First-principles data

| Formula | Space group | Method | Remark | Mixing energy relative to Sc₂Ru₃Sn and Sc₂Mn₃Sn in the P-3m1 structure [meV atom⁻¹] |
|---|---|---|---|---|
| monoclinic Sc₄Mn₅RuSn₂ | No. 12 | HISS | doubtful: it includes the strain energy of another functional's geometry | 13.06 |